First-principles data

[r²SCAN with a full core hole] amorphous mixed oxide of indium, gallium and zinc in the atomic proportions 3:1:1, O atom (neighbours In at 2.14 Å (which has 6 O), In at 2.18 Å (5 O), In at 2.18 Å (6 O), In at 2.21 Å (5 O)), defect-free, quenched sample 1, 1 eV broadening, energy scale calibrated to ZnO's measured peak (remark: such values missed their lab check; a learned potential made the glass): leading-edge position of the O K-edge XAS at σ_abs = 0.25 Mb = 531.65 eV, O K-edge XAS centroid (528–548 eV) = 538.45 eV, energy of the 1st of 3 peaks in the oxygen K-edge X-ray absorption spectrum = 533.2 eV, position of the 2nd of 3 oxygen K-edge absorption peaks = 538.9 eV, energy of the 3rd of 3 absorption maxima at the oxygen K edge = 545.8 eV
[r²SCAN+rVV10] hydroxylated (101) face of α-cristobalite (SiO2) bearing 4.9 Q³ silanols per nm², etch step (*NH)(*O)2SiF + HF(g) + HF(g) → (*NH)(*O)SiF2 + *OH + HF(g) (HF breaking the Si-O back bond, with a second HF as the proton's relay; NH in place of one of the site's O neighbours), 1.63 nm² cell (remark: not checked against measurements; a better way to the gas may need less): desorption energy E_des of the volatile product = 0.52 eV
[r²SCAN with HSE06 band edges] Al7GaN8 (Cm), substitutional Zr on the Ga site, an ordered alloy, in the growth that favours it most, with chemical potentials relative to the elements of -2.88 eV for Zr and -0.27 eV for Ga (remark: not checked against measurements): formation energy E_f of the defect with charge +1 for a Fermi level at the top of the valence band = -1.12 eV, formation energy E_f of the defect with charge -1 for a Fermi level at the top of the valence band = 8.79 eV, ΔHf (EF = E_VBM + Eg/2) = 1.49 eV
[r²SCAN+rVV10] bare C54-TiSi2(001), reaction HfCp(NMe2)3 → Hf(NMe2)3* + C5H5* (HfCp(NMe2)3 = (cyclopentadienyl)tris(dimethylamido)hafnium), 1.57 nm² cell (remark: the slab has a lower form): smallest of the 5 scissile hafnium–carbon bond distances at the transition state = 2.72 Å, longest of the 5 scissile Hf–C bond lengths in the TS geometry = 4.77 Å, lower bound on ν_imag of the transition state = 59 1/cm
[r²SCAN+rVV10] amorphous hydrogenated silicon with 10 at.% hydrogen content (simulated as H12Si108), reaction Si-Si + H2O → Si-OH + H-Si of one molecule with one Si-Si bond, at one 2.35 Å bond picked as typical, with the attacked Si bonded to 4 Si, and the leaving Si to 4 Si at angles of 98°, 100° and 102° to the bond, before the molecule comes (remark: a learned potential made the glass): Bader charge on Si at the site of attack = 0.03 e, Bader charge of the leaving silicon = 0.05 e
[LAK on r²SCAN geometries] amorphous GaZnO_x (Ga/Zn = 2/1), H atom (neighbours Ga at 1.65 Å (which has 4 O), Ga at 1.79 Å (4 O); nearest O at 2.47 and 2.49 Å) at an O vacancy holding one H (charge 0; as H on metal; the missing O was bonded to 3 Ga; nearest metals Ga at 1.7 Å, Ga at 1.7 Å, Ga at 2.0 Å, Ga at 3.3 Å and Zn at 3.4 Å) (remark: a learned potential made the glass; this form is never the stable one in HSE06): s-orbital spin population in the atom's PAW sphere = 0.031 electrons
[PBEsol on r²SCAN+rVV10 geometries] the 180° domain wall on (100) in tetragonal PbTi0.833Hf0.167O3, one random arrangement of 180 sites (remark: not checked against measurements): domain wall energy = 149 mJ/m², mean areal energy barrier for flat-wall motion over one step = 62 mJ/m²
[harmonic transition-state theory on rev-vdW-DF2] reaction Cu(P(CH3)3)(Cp)* → Cu(Cp)* + P(CH3)3* on Al-terminated θ-CuAl2(001) (remark: this method missed its lab check on barriers): log₁₀ of the forward rate constant kf (s⁻¹) at 200 °C = 8.8, log₁₀ of the forward rate constant kf (s⁻¹) at 300 °C = 9.5, log₁₀ of the forward rate constant kf (s⁻¹) at 400 °C = 9.9, log10 of the reverse rate constant in s⁻¹ at 300 °C, per site at unit coverages = 5.2, base-10 logarithm of the reactive sticking coefficient at 300 °C = 0.0
[r²SCAN+rVV10] polar Pca2₁ HfO2 containing Ba on 3.12% of cation sites together with compensating O-site vacancies on 1.56% of O sites, (111) film at +3% biaxial strain, one quasi-random Hf31BaO63 cell, uniform polarization reversal with oxygen crossing the cation planes, through Pbcm: volume per cation site at the transition state = 34.04 Å³, calculated bandgap energy (at the transition state) = 4.04 eV
[rev-vdW-DF2] one Ag solute atom at a top-plane substitutional site of the Ru(10-15) stepped surface: height h of Ag above the top atoms of the bare surface = 0.34 Å, off-center displacement of Ag = 0.35 Å, Ag–Ru NN distance = 2.81 Å, Bader charge of the silver atom = -0.12 e, largest host-lattice atomic displacement u_max = 0.08 Å
[r²SCAN+rVV10//rev-vdW-DF2] Ni(CH3CH(CH3)NCHCHNC(CH3)CH3)(iPr-dad) adsorbed on Al/Ni-terminated NiAl(110), iPr-dad: 1,4-diisopropyl-1,4-diazabutadiene (remark: the same calculation in rev-vdW-DF2 missed its lab check): formation energy w.r.t. Ni(s) + CH4(g) + NH3(g) + H2(g) = 15.61 eV
[r²SCAN-D4/SMD//B3LYP-D4] aqueous oxidation of the Si-H bond of Si(NH2)3-H (a cluster model of hydrogen-rich nitride or polysilazane) by H2O2, 3 further explicit waters, etchant at 1 mol/L, multistep oxidation (remark: this method missed its lab check): G(reactant complex) − G(separated reactants) at 25 °C = 4.1 kJ/mol, G(first intermediate, adduct) − G(separated reactants) at 25 °C = -25.9 kJ/mol, G(TS2) − G(separated reactants) for H transfer at 25 °C = -17.0 kJ/mol, relative free energy at 25 °C of the adduct formed as the second intermediate, with the sum of the isolated reactants set to zero = -17.1 kJ/mol, Gibbs energy of the third activated complex (Si-O bond forming) minus the summed Gibbs energies of the individual reactants at 25 °C = 33.0 kJ/mol, ΔG(INT3, adduct) vs. separated reactants at 25 °C = 27.0 kJ/mol
[transition-state theory on r²SCAN+rVV10] hydroxyl-covered wurtzite ZnO(0001) (bridging OH coverage 5.6 nm⁻²), aniline adsorbed, 1.08 nm² cell (remark: not checked against measurements; includes a rearrangement of the surface; the polar slab has an unscreened field): Arrhenius parameter Ea of molecular desorption at 250 °C = 1.58 eV, log10 of the attempt frequency for molecular desorption in s⁻¹ at 250 °C = 18.4, log10 of the molecular desorption rate constant in s⁻¹ at 150 °C = -0.5, log10 of the molecular desorption rate constant in s⁻¹ at 250 °C = 3.2, log10 of the molecular desorption rate constant in s⁻¹ at 350 °C = 5.6, log10 of the molecular desorption rate constant in s⁻¹ at 450 °C = 7.3
[G0W0 from r²SCAN + r²SCAN relaxation energies] 3C-silicon carbide, substitutional Cr on the Si site (remark: less sure for a partly filled d or f shell; a charge may not be stable; not converged with the cell's size; not checked against measurements): (2+/+) double donor level above the valence band = 0.24 eV
[DD-PBE0] interstitial hydrogen in amorphous gallium zinc oxide (Ga:Zn = 1:1), 162-atom sample no. 6 (remark: a learned potential made the glass; not checked against measurements): position of the (+1/-1) defect level below the bottom of the conduction band (energetically most favourable site for each charge, hydride centres only at -1) = 0.08 eV, (+1/-1) charge transition level below the conduction band minimum, between the most stable site of each charge state = 0.18 eV
[rev-vdW-DF2] reaction Rh(Me-amd)* → Rh* + Me-amd* on Al/Rh-terminated RhAl(110), Me-amd: N,N'-dimethylacetamidinate (remark: this method puts whole depositions too far uphill): ΔE of reaction with adsorbates at infinite separation = -0.09 eV
[harmonic transition-state theory on rev-vdW-DF2] PO_ads → O_ads + P_ads on NbSi2(10-12), Si-terminated (remark: this method missed its lab check on barriers; the surface itself rearranges): log10 of the reverse rate constant in s⁻¹ at 300 °C, per site at unit coverages = -1.9
[HSE06 ΔSCF] SiO2/GaN stack with interfaces on the polar GaN faces, Ga atom (bonded to 3 O at 1.78 to 1.92 Å and 1 N at 1.97 Å; 2.5 Å from the defect's centre; 1.2 Å into the amorphous SiO2 from the interface at the N face (000-1) of GaN) at interstitial H (charge +1; 3.6 Å into the amorphous SiO2 from the interface at the N face (000-1) of GaN) in a stack (remark: atoms' shifts narrowly missed their lab check; one small model of the interface; includes this model's interface dipole): Ga 2p CLS vs. the mean BE in the defect-free GaN interior = 1.10 eV
[ωB97X-D3(BJ)] gaseous YMe⁺, doublet, cation of: methylyttrium: internuclear separation R(Y–C) = 2.197 Å
[r²SCAN+rVV10] anatase TiO2 with 3 Zr for Ti in 8 formula units, one quasi-random cell, stress-free, space group P2 (remark: not checked against measurements): mean Zr–X distance (X = bonded atom) = 2.072 Å, effective coordination number (ECoN) of Zr = 6, mean Ti–X distance (X = bonded atom) = 1.956 Å, effective coordination number (ECoN) of Ti = 5.8
[ωB97M-V//ωB97X-D3(BJ)] Br-loss channel forming BFBr⁻ in DEA to gaseous BFBr2 (remark: not checked against measurements): reaction threshold energy from thermochemistry at 0 K = 2.57 eV
[HSE06 hybrid DFT] Ga vacancy near the interface of Al2O3 on GaN(0001), 3.4 Å into the GaN from interface 1, the Ga face, (0001), of GaN against Al2O3, at a site bonded to 4 N (remark: one site in one model; the defect moves or rebonds away from this site; includes a wider rearrangement of the stack; not converged with the cell's size; this method missed its lab check): effective electron correlation energy, U_eff, of the defect in charge state +3 = 0.98 eV, effective electron correlation energy, U_eff, of the defect in charge state +2 = 1.68 eV, effective electron correlation energy, U_eff, of the defect in charge state +1 = -1.66 eV
[B2GP-PLYP-D3(BJ)//ωB97X-D3(BJ)] the gas-phase dissociative ionization e⁻ + PCl2(NCO) → PCl(NCO) + Cl⁺ + 2 e⁻ (remark: not checked against measurements): reaction threshold energy from thermochemistry at 0 K = 16.09 eV
[HISS + one-dimensional multiphonon theory with HSE06 coupling] IGZO (InGaZnO4) (P2/m), native Ga interstitial, with its cations ordered, net spin 0 μB at charge +3 and 1 μB at charge +2, in a metastable form at charge +3 (remark: the same atoms are lower as another defect; one charge is never the lowest (negative U); from an extrapolated curve; near or past the s-wave limit, so it only shows fast capture; such values missed their lab check badly, and real capture can be far faster): direct non-radiative multiphonon capture cross-section for electrons at 300 K, defect initially in charge state +3 = 4.7e-12 cm²